First-principles data

Formula  Space group  Method  Remark  Result
rhombohedral Sr₃NiRhO₆  R3̄c, no. 167  r2SCAN meta-GGA  -  density 5.92 g/cc; formation energy with respect to competing phases 0 meV/atom; E_coh per atom 5.13 eV/atom; total DOS at the Fermi energy 0.32 per eV per atom
orthorhombic NbH  Cmme, no. 67  r2SCAN meta-GGA  -  ΔHf -0.2 eV/atom
tetragonal HfZn₂Ge  P4/mmm, no. 123  r2SCAN meta-GGA  -  ΔHf -0.3 eV/atom
hexagonal GaHf₃N₂  P6₃/mmc, no. 194  r²SCAN+rVV10  -  mean atomic volume 14 Å^3/atom
orthorhombic Ti₂Sn₃  Fmmm, no. 69  r2SCAN meta-GGA  the magnetic order is undecided  maximum local moment m_max 0.17 μB; volume magnetization μ0M 0.00 T; absolute value of the spin polarization at EF 5 %; energy by which FM order is favored over the best competing order 0.0 meV per magnetic atom
tetragonal CaPd₆Bi  P4/mmm, no. 123  r2SCAN meta-GGA  -  compression modulus 126 GPa
trigonal BaLaPd₂Sb₂  P3̄m1, no. 164  DFT (PBEsol)  -  density 7.55 g/cc; formation energy with respect to competing phases -11 meV/atom; total DOS at the Fermi energy 0.30 per eV per atom
TiCu3Al2  P-3m1  r2SCAN meta-GGA  -  mean atomic volume 13 Å^3/atom